Si4O5N2 in the amorphous state, one Ar atom, energetically preferred site in one glass model, centered 2.85 Å from the nearest atom of the unperturbed network, closest approach Ar–O at 2.94 Å | PBE0-D3(BJ) on r2SCAN+rVV10 geometries (remark: not checked against measurements; a learned potential made the glass) | incorporation energy relative to the isolated gas species (negative if bound) -0.04 eV
W in Pm-3n, No. 223, F_i center, most stable position, F coordination: 5 W, F source: F2(g) | DFT (r2SCAN) (remark: not checked against measurements) | energy of solution ΔE_sol (ZPE not included) 2.01 eV | ZPE-corrected solution energy 2.06 eV
Al1 C1 V2 in P63/mmc, No. 194, Cu_V center | DFT (r2SCAN) (remark: not checked against measurements) | E_sol(Cu), μ_Cu = E_bulk(Cu), μ_V = E_bulk(V) 2.53 eV
Mo1 Si2 in I4/mmm, No. 139, Ni_Mo center, rich limits from the elemental reference phases or the onset of spontaneous vacancy formation, neglecting secondary compound phases | RPBE on r2SCAN geometries (remark: not checked against measurements; may not be converged with the cell's size) | solution energy of Ni under Mo-rich conditions, relative to bulk Ni 2.03 eV | solution energy of Ni under Si-rich conditions, relative to bulk Ni 0.65 eV